1. VSi2 in P6_222, (0001) SF, with a shift of 1/6[2-1-10]: RPBE on r2SCAN geometries (remark: the same calculation in r2SCAN missed its lab check) fault energy 321 mJ/m²